First-principles data

Formula & Space group & experiment & Theory & Result \\
\hline
B2 ScIr & #221 & - & DFT-r2SCAN & density 11.88 g/cm^3; cohesive energy 6.70 eV/atom; DOS at EF 0.186 per eV per atom \\
α-lithium boronitride & - & Li3BN2 (α, tetragonal, P42212): density = 1.75 g/cm³ (experimental density) & r2SCAN+rVV10 & density 1.80 g/cm^3; formation energy ΔEcp relative to the most competing phases -201 meV/atom; cohesive energy 4.44 eV/atom \\
LiMgGa & #189 & - & DFT-PBEsol & density 3.19 g/cm^3; DOS at EF 0.28 per eV per atom \\
ReAlSi & #107 & - & DFT-r2SCAN & density 9.92 g/cm^3; formation energy ΔEcp relative to the most competing phases 14 meV/atom; cohesive energy 5.78 eV/atom \\
CsAgZnS2 & Cmme & - & r2SCAN+rVV10 & density 4.79 g/cm^3; formation energy ΔEcp relative to the most competing phases -10 meV/atom; cohesive energy 3.29 eV/atom \\
PtRhSBr5 & P-1 & - & r2SCAN+rVV10 & density 6.02 g/cm^3 \\
NaHfRuH₆ & #82 & - & DFT-r2SCAN & density 6.85 g/cm^3; formation energy ΔEcp relative to the most competing phases 61 meV/atom; cohesive energy 3.38 eV/atom; DOS at EF 0.35 per eV per atom \\
LiIrS₂ & #227 & - & DFT-r2SCAN & density 6.73 g/cm^3; formation energy ΔEcp relative to the most competing phases 64 meV/atom; cohesive energy 4.48 eV/atom \\
LiMg₂In & #225 & - & DFT-r2SCAN & density 3.43 g/cm^3; formation energy ΔEcp relative to the most competing phases -3 meV/atom; cohesive energy 2.05 eV/atom; DOS at EF 0.27 per eV per atom \\
Li₂PtAu & #44 & - & DFT-r2SCAN & density 11.62 g/cm^3; formation energy ΔEcp relative to the most competing phases 88 meV/atom; DOS at EF 0.22 per eV per atom \\
Y2O2Se & P-3m1 & - & DFT-r2SCAN & density 5.54 g/cm^3; formation energy ΔEcp relative to the most competing phases -86 meV/atom; cohesive energy 6.70 eV/atom \\
BaNdO(BO3) & Amm2 & - & DFT-r2SCAN & density 5.53 g/cm^3; formation energy ΔEcp relative to the most competing phases 0 meV/atom \\